Simulation summary

When Nb5Pb2Te2 (space group I4/mmm) is calculated with r2SCAN+rVV10, the shear modulus is 21 GPa and the Young's modulus is 56 GPa.
When Ti4Al2Po (space group P4/nmm) is calculated with r²SCAN, the shear modulus is 44 GPa and the Young's modulus is 113 GPa.
We ran r²SCAN on CoRh2Zn (space group P4/mmm) and found that its shear modulus is 85 GPa and its Young's modulus is 225 GPa.
When W3MoSe2S6 (space group P63/mmc) is calculated with r2SCAN+rVV10, the shear modulus is 40 GPa and the Young's modulus is 97 GPa.
When MgNi2F6 (space group P-31m) is calculated with r2SCAN+U+rVV10, the shear modulus is 51 GPa and the Young's modulus is 133 GPa.
When Li2Hf3N4 (space group Immm) is calculated with r²SCAN, the shear modulus is 125 GPa and the Young's modulus is 306 GPa.
When CsCl-type CsBr (space group Pm-3m) is calculated with r2SCAN+rVV10, the shear modulus is 11 GPa and the Young's modulus is 28 GPa. Experiment gives it a shear modulus of 8.8 GPa (cubic, 293 K, polycrystal average from single-crystal data) and a Young's modulus of 22.4 GPa (polycrystal, 293 K, Hill average computed from single-crystal elastic constants).
When Ni6Ag3Cd2In13 (space group P-3m1) is calculated with r²SCAN, the shear modulus is 32 GPa and the Young's modulus is 85 GPa.
We ran r²SCAN on BaSi2O5 (space group C2/c) and found that its shear modulus is 35 GPa and its Young's modulus is 86 GPa.
We ran r2SCAN+rVV10 on MnZr3Se7 (space group P-3) and found that its shear modulus is 28 GPa and its Young's modulus is 69 GPa.
We ran r²SCAN on La2Bi4O9 (space group P1) and found that its shear modulus is 11 GPa and its Young's modulus is 30 GPa.
When Rb2Cr4O7 (space group P21/m) is calculated with r²SCAN, the shear modulus is 67 GPa and the Young's modulus is 169 GPa.